First-principles data

With DFT-r2SCAN, we obtain for Cu(i) in zircon (ZrSiO4) an E_bind (single Cu interstitial) of -5.28 eV, a ΔV_rel(Cu_i) of 12.1 Å³ and a change in total cell magnetisation on addition of one copper atom of 1 μB. Calculations on Cu(i) in Nb3Ge2 (P4/mbm, no. 127) with DFT-r2SCAN yield an E_bind (single Cu interstitial) of -1.66 eV, a ΔV_rel(Cu_i) of 11.8 Å³ and a change in total cell magnetisation on addition of one copper atom of 0.00 μB. With DFT-r2SCAN, we obtain for Cu(i) in TaNb4C4 (I4/m, no. 87) an E_bind (single Cu interstitial) of -2.16 eV, a ΔV_rel(Cu_i) of 10.9 Å³ and a change in total cell magnetisation on addition of one copper atom of 0.00 μB. With r2SCAN+rVV10, we obtain for Cu(i) in MgCdTe2 (P-4m2, no. 115) (remark: may include the filling of a band) an E_bind (single Cu interstitial) of -2.26 eV. Calculations on Cu(i) in Sc2Ti2N3 (C2/m, no. 12) with DFT-r2SCAN yield an E_bind (single Cu interstitial) of -2.62 eV, a ΔV_rel(Cu_i) of 10.9 Å³ and a change in total cell magnetisation on addition of one copper atom of 0.00 μB. Calculations on Cu(i) in Gd3Ga5O12 (Ia-3d, no. 230) with DFT-r2SCAN (remark: may include the filling of a band, with the framework broken) yield an E_bind (single Cu interstitial) of -4.80 eV.